{"compound": "gallium zinc oxide (amorphous, 5 Ga per 1 Zn)", "system": "Ga atom (bonded to 5 O; 2.44 Å from the defect) at interstitial H (charge +1; as a hydroxyl; nearest metals Ga at 2.3 Å, Ga at 2.4 Å, Ga at 2.7 Å, Ga at 2.9 Å and Ga at 3.0 Å)", "method": "LAK on r2SCAN geometries", "remark": "such values missed their lab check; a learned potential made the glass", "quadrupole coupling C_Q of ⁷¹Ga [MHz]": 9.3}
{"compound": "Ga atom inserted into amorphous HfO₂", "system": "charge state +1, E_F at midgap, averaged over the lowest-energy site of each cell", "method": "HSE06 on r2SCAN geometries", "remark": "not checked against measurements; a learned potential made the glass; the glass settled further in some cells", "solution energy (against a free Ga atom) [eV]": -1.82}
{"compound": "five-coordinate site of CrF₃(011̄2)", "system": "reaction Cr(CH3)2* + F* → Cr vacancy + CrF(CH3)2(g) at a top Cr atom (originally bonded to 5 F), in-plane supercell area: 1.27 nm2", "method": "rev-vdW-DF2//r2SCAN+rVV10", "remark": "not checked against measurements; a state may be metastable; includes a rearrangement of the surface; its electronic state is in doubt", "desorption energy of the etch product [eV]": 3.86}
{"compound": "bilayer of α-In2Se3-type In2Te3 (fourfold side down) with its upper layer shifted 5/6 of the cell's long diagonal from AbBcA AcCbA stacking", "system": "sites lettered from the bottom, anions in capitals, AbBcA BaAcB is at 1/3", "method": "r2SCAN+rVV10", "remark": "not checked against measurements; rough, as the gap is nearly or fully closed; a layer's own planes slip at some shifts, so it may keep its form only by symmetry", "energy relative to AbBcA BaAcB stacking [meV per unit cell]": 61.80, "interlayer spacing between the facing atomic planes [Å]": 3.639, "electrostatic potential step (vacuum above minus below) [mV]": -1825.3}